Calculated properties

When a C–Sn defect pair (C_O–Sn_Si) in quartz (SiO2) (P3221, No. 154) (charge +1, spin 1/2, about C1 symmetry, nucleus: O with 1 Si at 1.61 Å and 1 Sn at 1.97 Å, 2.83 Å from the atom with the most spin) is calculated with r²SCAN on HSE06 geometries (remark: this charge is never the stable one), the quadrupolar coupling constant χ of oxygen-17 is -3.42 MHz and the Voronoi spin population of the atom is 0.009 electrons.